DFT results

| Compound | Symmetry | Case | Functional | Remark | Result |
|---|---|---|---|---|---|
| H_i in amorphous InGaZnO4 with a low mass density of 4.75 g/cm³ | - | 168-atom supercell, sample 2 | HSE06 (relaxed in HSE06) + transition-state theory with r2SCAN prefactors | a learned potential made the glass; the activation energy is too high, to judge by measurements | Arrhenius pre-exponential of the diffusivity as log10(D0 in cm²/s), q = +1, T = 100–400 °C -1.5 |
| the aqueous cleavage of the Si-N bond of Si(CH3)(OH)2-NHSiH3 (a cluster model of SiCN) by OH⁻ with N(CH3)4⁺ | - | 3 further explicit waters, etchant at 1 mol/L, its parts already together, associative path | r2SCAN-D4/SMD//B3LYP-D4 | this method missed its lab check; the change with temperature is unreliable; ωB97M-V's Si-N barriers are far below those from measured etch rates | log10(k_Eyring/s⁻¹) per bond at 80 °C with 1 mol/L pre-associated etchant 3.1 |
| vanadium aluminium carbide | P6_3/mmc, #194 | Zr diffusion by exchange with a vacancy, occupying the Al lattice site, associated with a missing Al atom | r2SCAN meta-GGA | not checked against measurements; an upper bound; activation energies built on it missed their lab check | Em in the (001) plane 0.92 eV; energy of the highest solute–vacancy exchange transition state above the lowest-energy solute–vacancy pair 0.78 eV |
| β-gallia | C2/m, #12 | Li_Ga–Cl_O center, charge 0, spin 1/2, on the Ga site with 4 O at a mean 1.84 Å and the O site with 3 Ga at a mean 1.91 Å, about C1 symmetry, nucleus: Ga with 4 O at 1.83 to 1.86 Å, 3.28 Å from the atom with the most spin | DD-PBE0 on HSE06 geometries | the isotropic part lacks core polarization | gallium-69 contact hyperfine constant -18.5 MHz; dipolar hyperfine coupling T(⁶⁹Ga) (A∥ = A_iso + 2T) 0.47 MHz |
| the reaction ScI3* + Si* → ScI2* + SiI* on Sc/Si-terminated ScSi(010) (axes c < a < b) | - | - | r2SCAN+rVV10//rev-vdW-DF2 | the same calculation in rev-vdW-DF2 missed its lab check; no saddle, and the path may rise further | barrier along the proposed path, relative to the separately adsorbed reactants 1.80 eV |
| ordered AlSb0.5As0.5 | P-4m2, #115 | point defect C_Sb, ordered alloy, under the most favorable growth conditions for the defect, Δμ_C = 0 eV and Δμ_Sb = -0.09 eV relative to the elemental phases | r2SCAN+rVV10 with HSE06 band edges + a hydrogenic model with r2SCAN's band mass | not checked against measurements | formation energy (charge 0, Fermi level at VBM) 1.88 eV |
| Si3H8* + I* → SiH3SiH2SiH2* + HI* at the Si-terminated (10-12) facet of NbSi2 with 5.2 I per nm² already preadsorbed | - | simulation cell of 1.53 nm² in the surface plane | optB88-vdW//rev-vdW-DF2 | the same calculation in rev-vdW-DF2 missed its lab check on clean surfaces' barriers; the layer rearranges into a higher form than its reference, and a lower one may exist; the barrier may be too high, as the path starts above the reactants' lowest state; the surface itself rearranges | reverse activation barrier from the separately adsorbed products 1.40 eV |
| amorphous indium zinc oxide with an atomic In:Zn ratio of 1:1 | - | Zn atom (neighbours O at 1.87, 1.93 and 1.95 Å; nearest metal Zn at 2.69 Å; 4.74 Å from the defect) at an O vacancy holding one H (charge 0; as H on metal; the missing O was bonded to 1 In and 2 Zn; nearest metals Zn at 1.8 Å, Zn at 1.9 Å, In at 2.7 Å, Zn at 3.2 Å and Zn at 3.7 Å) | HSE06 on r2SCAN geometries | a learned potential made the glass; this form is never the stable one in HSE06 | s-projected atomic spin population (PAW sphere) 0.002 electrons; p-orbital spin population in the atom's PAW sphere 0.016 electrons; d spin density integrated over the atom's PAW sphere 0.017 electrons |
| [TiO(C2H3O2)2(OH)2]²⁻(aq) | - | distorted octahedral, singlet, ligand bound by 3 carboxyl O; ligand, in any protonation state: acetate | B3LYP-D4/C-PCM with no outer waters | - | length of the O–H bond to the most positive H atom 0.969 Å; ZPVE 341.1 kJ/mol; coordination number of the Ti center 6 |
| B1 magnesia | - | V_O–B_Mg center, charge +2, spin 1/2, about Cs symmetry, nucleus: Mg with 5 O at 2.03 to 2.21 Å, 3.05 Å from the atom with the most spin, mean of 2 alike | DD-PBE0 on HSE06 geometries | - | magnesium-25 quadrupole coupling constant eQV_zz/h -6.55 MHz; atomic spin population (Voronoi partitioning) 0.148 electrons |
| rutile GeO2 | P42/mnm | As on Ge's site next to As on Ge's site, in its lowest form at each charge | HSE06 hybrid DFT | the pair may not be bound; not checked against measurements | min eig(Pij), elastic dipole tensor, q = +2, EF − E_VBM = 0 (positive for expansion) -4.4 eV; intermediate principal component of the defect elastic dipole in charge state +2, Fermi energy at the valence-band maximum, positive for a defect that expands the host -0.8 eV; elastic dipole tensor, max. principal value (q = +2, EF at VBM, > 0 for expansion) 0.0 eV |
| a bilayer of α-In2Se3-type In2S3 (fourfold side down) on α-In2Se3-type In2S3 (fourfold side up) in AcBbA BcCaB stacking | - | under a vertical pressure of 1 GPa, sites lettered from the bottom, anions in capitals | HSE06 on r2SCAN+rVV10 geometries | not checked against measurements; a layer's own planes slip at some shifts, so it may keep its form only by symmetry | valence-band maximum (VBM) aligned to the vacuum above the slab (at a fraction 0.25 of the Γ→M line) -7.733 eV; fraction of the VBM state localized on layer 1 from the bottom 100 %; fraction of the VBM state localized on layer 2 from the bottom 0.00 %; Γ-valley conduction band edge Ec relative to the vacuum level on the upper side -5.887 eV; layer 1 contribution to the CBM (layers counted from the bottom) 47 %; layer 2 contribution to the CBM (layers counted from the bottom) 53 % |
| m-hafnium dioxide | - | Mg_Hf–C_O center, charge +1, spin 1/2, on the O site with 3 Hf at a mean 2.08 Å, about C1 symmetry, nucleus: O with 1 C at 1.43 Å, 2 Hf at 2.19 to 2.21 Å and 1 Mg at 2.46 Å, 1.43 Å from the atom with the most spin | HSE06 hybrid DFT | - | smallest-magnitude principal value of the ¹⁷O hyperfine tensor 4.25 MHz; ¹⁷O A-tensor eigenvalue of intermediate magnitude 4.97 MHz; oxygen-17 hyperfine interaction tensor eigenvalue farthest from zero -47.1 MHz; core-polarisation term of the isotropic ¹⁷O HFCC 13.1 MHz |
| zinc-blende cadmium(II) telluride | F-43m, #216 | H_i–Cl_Te center, charge 0, Cs symmetry, local vibrational mode: the highest of 4, an asymmetric Cd-H-Cd stretch | PBEsol at r2SCAN's lattice | rough, as the stretch pulls hard on its neighbours | harmonic mode frequency ω (64-site supercell, Brillouin zone sampled at one point) 1346 cm-1 |
| a bilayer of HfSSe (Se-Hf-S from the bottom) on SnS2 in AbC AcB stacking | - | sites lettered from the bottom, anions in capitals, strained to a common lattice | rev-vdW-DF2 | not checked against measurements | potential step ΔV (upper minus lower vacuum) 141.4 mV; interlayer shear mode frequency in the rigid-layer approximation 14.6 cm-1; layer-breathing phonon frequency with the layers treated as rigid 31.1 cm-1 |
| reaction Ti(cyclo[CCHCHCHCH])Cl3* → TiCl3* + cyclo[CCHCHCHCH]* on Si/Ti-terminated C54-TiSi2(131) (axes a < b < c) | - | - | harmonic transition-state theory on RPBE//rev-vdW-DF2 | the saddle has no imaginary mode on a rigid slab; close to its periodic image, so may depend on the cell's size; the barrier may be too low, as DFT didn't follow the whole path; the saddle is mainly another motion than the bond's breaking | 300 °C reverse rate constant per site at unit coverages, log10(k/s⁻¹) -14.6 |